DFT results

formula & symmetry & case & functional & remark & result \\
\hline
CaYSn$_{2}$ & P4/mmm, tetragonal & - & PBEsol & - & bulk elastic modulus 53 GPa \\
Cd$_{3}$Hg$_{3}$SeTe$_{5}$ & Pmm2, orthorhombic & neutral vacant mercury site (site 3 of 3), cell size N$_{atoms}$ = 24 & HSE06 & doubtful: the run may have ended in a false, metastable or unconverged electronic or spin state & theoretical largest gap near E$_{F}$ 0.728 eV; theoretical energy gap between occupied and unoccupied states 0.000 eV \\
Nb5Ir4Pd & P4/mmm & (101) surface, 5.6 Å film & r2SCAN+SOC & - & work function Φ 4.20 eV \\
Zr$_{2}$Nb$_{2}$C$_{3}$(001) surface & C2/m, monoclinic & 16.0 Å thin film & MS-PBEl & doubtful: it includes the strain energy of another functional's geometry & surface energy σ 2.22 J m⁻² \\
HMnCl$_{3}$ & P$\bar{1}$, triclinic & 2D sheet, 2-layer & HSE06 & not the ground state & largest local spin magnetic moment μ$_{spin}$ 4.590 μ_B \\
calcium manganese chloride CaMnCl6 & #5 & 2D form, 2-layer slab & HSE06 & - & largest local spin magnetic moment μ$_{spin}$ 3.307 μ_B \\
La6Ag5Al & Cmmm & - & HSE06 & doubtful: it includes the strain energy of another functional's geometry & E$_{f}$ -0.30 eV per atom \\
V$_{4}$Rh$_{4}$Co(001) surface & I4/mmm, tetragonal & 7.3 Å thin film & r2SCAN & - & average nearest-neighbor distance 2.452 angstrom; distance between the top and bottom atomic planes of the slab 5.465 angstrom; minimum interatomic distance 2.326 angstrom \\
ordered TiIn$_{0.5}$Al$_{0.5}$ & P4/mmm, tetragonal & - & HISS & - & theoretical E$_{g}$ 0.00 eV \\
Sr$_{4}$GaBi & C2/c, monoclinic & - & PBEsol & - & E$_{f}$ -0.51 eV per atom \\
MgCd$_{5}$Te$_{6}$ & P2, monoclinic & indium-for-cadmium substitution (site 3 of 3), substituted fraction x = 1/10 & HSE06 & - & theoretical largest gap near E$_{F}$ 1.280 eV; theoretical energy gap between occupied and unoccupied states 0.000 eV \\
ZrNbCAs & P-3m1 & (11-20) surface, 8.4 Å film & HSE12s & - & D(E) averaged from about 0.2 eV below to about 0.2 eV above E$_{F}$ 0.217 states/eV per atom \\